Simulation summary

β-silicon nitride in P63/m, substitutional C impurity at the N site complexed with an O interstitial defect, charge 0, spin 1/2, on the N site with 3 Si at a mean 1.74 Å, about Cs symmetry, nucleus: N with 3 Si at 1.72 to 1.75 Å, 2.61 Å from the atom with the most spin, mean of 2 alike by HSE06 -> principal ¹⁴N hyperfine value (smallest in size) 0.04 MHz, principal ¹⁴N hyperfine value (middle in size) -1.10 MHz, principal ¹⁴N hyperfine value (largest in size) -1.40 MHz, core-polarization part of the isotropic ¹⁴N hyperfine coupling -0.30 MHz